{"formula": "3C-silicon carbide", "sg": "F-43m", "case": "Rh_{Si}, 3C polytype, charge -1, spin 1, about Cs symmetry, nucleus: C with 4 Si at 1.87 to 1.89 Å, 4.78 Å from the atom with the most spin, mean of 4 alike", "xc": "PBEsol on HSE06 geometries", "remark": "the ground state is unsure", "¹³C Fermi contact term a [MHz]": 12.4, "b(¹³C) (where A∥ = a + 2b) [MHz]": 0.68, "Voronoi atomic spin population ρ [electrons]": 0.017}
{"formula": "carbon", "sg": "Fd-3m", "case": "Al_{C}–V_{C} pair, charge -2, spin 1/2, about C2h symmetry, nucleus: C with 4 C at 1.52 to 1.55 Å, 1.52 Å from the atom with the most spin, mean of 4 alike", "xc": "r²SCAN on HSE06 geometries", "remark": "in a test radical the isotropic part was over 25% off the all-electron value", "¹³C Fermi contact term a [MHz]": -6.94, "b(¹³C) (where A∥ = a + 2b) [MHz]": 0.48}